Computed values

According to HSE06, substitutional N on the O site complexed with substitutional Ga on the Si site in α-quartz SiO2 (P3221, trigonal) (charge +1, spin 1/2, about C1 symmetry, nucleus: N with 1 O at 1.33 Å, 1 Si at 1.82 Å and 1 Ga at 1.95 Å, part of the defect and with the most spin) has an isotropic ¹⁴N hfcc of 38.8 MHz, a ¹⁴N anisotropic hyperfine constant b (A∥ = a + 2b) of 35.6 MHz, an e²Qq/h (¹⁴N) of 4.88 MHz, an asymmetry parameter η of 0.89, a spin-up minus spin-down electron count in the atom's Voronoi cell of 0.671 electrons and a net s-electron spin within the atom's projector augmented-wave sphere of 0.022 electrons.

According to PBEsol on HSE06 geometries, a Si vacancy defect complexed with substitutional C on the Si site in β-Si3N4 (charge 0, spin 1, about C1 symmetry, nucleus: N with 1 N at 1.37 Å and 2 Si at 1.84 to 1.85 Å, 3.71 Å from the atom with the most spin) (remark: the ground state is unsure) has an isotropic ¹⁴N hfcc of 10.6 MHz, a ¹⁴N anisotropic hyperfine constant b (A∥ = a + 2b) of 10.1 MHz, an e²Qq/h (¹⁴N) of 3.69 MHz and a spin-up minus spin-down electron count in the atom's Voronoi cell of 0.383 electrons.

At the r²SCAN on HSE06 geometries level, substitutional F on the N site in GaN (charge +1, spin 1/2, about Cs symmetry, nucleus: N with 4 Ga at 1.94 to 1.95 Å, 1.95 Å from the atom with the most spin) (remark: this charge is never the stable one; in a test radical the isotropic part was over 25% off the all-electron value) shows an isotropic ¹⁴N hfcc of 33.8 MHz and a ¹⁴N anisotropic hyperfine constant b (A∥ = a + 2b) of 3.35 MHz.

At the r²SCAN on HSE06 geometries level, an Al vacancy defect in AlN (charge -1, spin 1, about Cs symmetry, nucleus: N with 3 Al at 1.79 to 1.82 Å, 3.37 Å from the atom with the most spin, mean of 2 alike) (remark: in a test radical the isotropic part was over 25% off the all-electron value) shows an isotropic ¹⁴N hfcc of 6.29 MHz and a ¹⁴N anisotropic hyperfine constant b (A∥ = a + 2b) of 3.36 MHz.

At the HSE06 level, a B vacancy defect in h-BN (P63/mmc, hexagonal) (at the measured lattice, charge -2, spin 1/2, about Cs symmetry, nucleus: N with 3 B at 1.43 to 1.61 Å, part of the defect, 2.97 Å from the atom with the most spin) shows an isotropic ¹⁴N hfcc of -0.94 MHz, a ¹⁴N anisotropic hyperfine constant b (A∥ = a + 2b) of -0.12 MHz, an e²Qq/h (¹⁴N) of -2.99 MHz, an asymmetry parameter η of 0.37 and a spin-up minus spin-down electron count in the atom's Voronoi cell of -0.001 electrons.

At the DD-PBE0 on HSE06 geometries level, substitutional Fe on the Si site in sinoite (Si2N2O) (charge 0, spin 2, about C1 symmetry, nucleus: N with 2 Si at 1.70 Å and 1 Fe at 1.88 Å, 1.88 Å from the atom with the most spin) shows an isotropic ¹⁴N hfcc of 8.56 MHz, a ¹⁴N anisotropic hyperfine constant b (A∥ = a + 2b) of -1.21 MHz, an e²Qq/h (¹⁴N) of -1.56 MHz and a spin-up minus spin-down electron count in the atom's Voronoi cell of 0.177 electrons.

According to r²SCAN on HSE06 geometries, a substitutional N atom in Si (charge 0, spin 1/2, about C3v symmetry, nucleus: N with 3 Si at 1.84 Å, part of the defect, 3.14 Å from the atom with the most spin) (remark: in a test radical the isotropic part was over 25% off the all-electron value) has an isotropic ¹⁴N hfcc of 37.9 MHz and a ¹⁴N anisotropic hyperfine constant b (A∥ = a + 2b) of 2.15 MHz.

At the r²SCAN on HSE06 geometries level, substitutional N on the O site complexed with substitutional Li on the Zn site in InGaZnO4 (P2/m, monoclinic) (Ga and Zn ordered in rows, charge +1, spin 1/2, on the O site with 2 Ga and 2 Zn at a mean 2.03 Å, about C1 symmetry, nucleus: N with 1 O at 1.35 Å and 2 Ga at 1.90 to 2.10 Å, part of the defect and with the most spin) (remark: this charge is never the stable one; in a test radical the isotropic part was over 25% off the all-electron value) shows an isotropic ¹⁴N hfcc of 35.5 MHz and a ¹⁴N anisotropic hyperfine constant b (A∥ = a + 2b) of 27.3 MHz.

At the PBEsol on HSE06 geometries level, a F interstitial complexed with substitutional N on the C site in 4H-SiC (P63mc, hexagonal) (4H polytype, charge +1, spin 1/2, on the quasi-cubic site of C, about Cs symmetry, nucleus: N with 3 Si at 1.79 to 1.91 Å and 1 F at 1.95 Å, part of the defect and with the most spin) (remark: this charge is never the stable one) shows an isotropic ¹⁴N hfcc of 20.4 MHz, a ¹⁴N anisotropic hyperfine constant b (A∥ = a + 2b) of 25.8 MHz, an e²Qq/h (¹⁴N) of 1.37 MHz and a spin-up minus spin-down electron count in the atom's Voronoi cell of 0.477 electrons.

According to PBEsol on HSE06 geometries, a Zn vacancy defect complexed with substitutional N on the O site in ZnO (charge +1, spin 1, about C1 symmetry, nucleus: N with 1 O at 1.24 Å and 3 Zn at 2.14 to 2.19 Å, part of the defect and with the most spin) has an isotropic ¹⁴N hfcc of 7.14 MHz, a ¹⁴N anisotropic hyperfine constant b (A∥ = a + 2b) of -10.5 MHz, an e²Qq/h (¹⁴N) of 1.72 MHz and a spin-up minus spin-down electron count in the atom's Voronoi cell of 0.786 electrons.

At the DD-PBE0 on HSE06 geometries level, N on O's site in MgO (Fm-3m) (charge +2, spin 1/2, about C2v symmetry, nucleus: N with 1 O at 1.46 Å and 4 Mg at 1.98 to 2.33 Å, part of the defect and with the most spin) (remark: this charge is never the stable one) shows an isotropic ¹⁴N hfcc of 25.6 MHz, a ¹⁴N anisotropic hyperfine constant b (A∥ = a + 2b) of 38.9 MHz, an e²Qq/h (¹⁴N) of -8.98 MHz and a spin-up minus spin-down electron count in the atom's Voronoi cell of 0.746 electrons.

According to r²SCAN on HSE06 geometries, N on O's site next to interstitial H in α-Al2O3 (R-3c) (charge -1, spin 1/2, about C1 symmetry, nucleus: N with 4 Al at 1.82 to 1.89 Å, part of the defect, 3.55 Å from the atom with the most spin) (remark: this charge is never the stable one; in a test radical the isotropic part was over 25% off the all-electron value) has an isotropic ¹⁴N hfcc of -0.17 MHz and a ¹⁴N anisotropic hyperfine constant b (A∥ = a + 2b) of 0.08 MHz.